{"formula": "reaction HF + Si(OH)3(SiH2SiH3) → SiF(OH)3 + Si2H6 in aqueous solution", "case": "1 M in pure H2O, no dissociation, no explicit solvent waters", "xc": "DLPNO-CCSD(T)/CBS//B3LYP-D4 plus ωB97M-V/SMD solvation", "remark": "checked against only a few measurements; the continuum hydrates HF too weakly", "free energy of reaction ΔG_r (T = 25 °C) [kJ/mol]": -158.2}
{"formula": "aqueous reaction H3PO4 + H8O13Si8 (SMILES O[Si]12O[SiH]3O[SiH]4O[SiH]5O[SiH](O3)O[SiH](O[SiH](O5)O[SiH](O4)O1)O2) → H2O + H9O16PSi8 (SMILES O=P(O)(O)O[Si]12O[SiH]3O[SiH]4O[SiH]5O[SiH](O3)O[SiH](O[SiH](O5)O[SiH](O4)O1)O2)", "case": "1 M in pure H2O, no dissociation, no explicit solvent waters", "xc": "r²SCAN-D4/SMD//B3LYP-D4", "remark": "checked against only a few measurements", "free energy of reaction ΔG_r (T = 25 °C) [kJ/mol]": 16.7}
{"formula": "reaction NH2OH + SiH(SiH3)2(OSiH3) → Si(ONH2)(SiH3)2(OSiH3) + H2 in aqueous solution", "case": "1 M in pure H2O, no dissociation, no explicit solvent waters", "xc": "PBE0-D3(BJ)/SMD//B3LYP-D4", "remark": "checked against only a few measurements", "free energy of reaction ΔG_r (T = 25 °C) [kJ/mol]": -56.1}
{"formula": "reaction H2O2 + Al(OH)2(NH2)(H2O) → Al(OH)2(ONH2)(H2O) + H2O in aqueous solution", "case": "1 M in pure H2O, no dissociation, no explicit solvent waters", "xc": "LC-ωPBE-D3(BJ)/SMD//B3LYP-D4", "remark": "checked against only a few measurements", "free energy of reaction ΔG_r (T = 25 °C) [kJ/mol]": -94.6}
{"formula": "reaction H3PO4(aq) + In(OH)2(OInF2(H2O))(H2O)(aq) → P(O)(OH)2(OInF2(H2O))(aq) + In(OH)3(H2O)(aq)", "case": "1 M in pure H2O, no dissociation, no explicit solvent waters", "xc": "r²SCAN-D4/SMD//B3LYP-D4", "remark": "checked against only a few measurements", "free energy of reaction ΔG_r (T = 25 °C) [kJ/mol]": 8.1}
{"formula": "the aqueous reaction Br2 + Cd(OH)(TeH)(H2O)2 → TeHBr + CdBr(OH)(H2O)2", "case": "undissociated molecules at 1 mol/L in pure water, no explicit solvent", "xc": "PBE0-D3(BJ)/SMD//B3LYP-D4", "remark": "checked against only a few measurements", "free energy of reaction ΔG_r (T = 25 °C) [kJ/mol]": -147.1}
{"formula": "reaction H2O + SiH2(OH)2 → SiH(OH)3 + H2 in aqueous solution", "case": "1 M in pure H2O, no dissociation, no explicit solvent waters", "xc": "ωB97M-V/SMD//B3LYP-D4", "remark": "checked against only a few measurements", "free energy of reaction ΔG_r (T = 25 °C) [kJ/mol]": -91.4, "electronic energy change of the reaction [kJ/mol]": -78.9}
{"formula": "aqueous reaction SiF3(CH=CH2) + H2O → CH2(=CH2) + SiF3(OH)", "case": "1 M in pure H2O, no dissociation, no explicit solvent waters", "xc": "r²SCAN-D4/SMD//B3LYP-D4", "remark": "checked against only a few measurements", "free energy of reaction ΔG_r (T = 25 °C) [kJ/mol]": -95.0}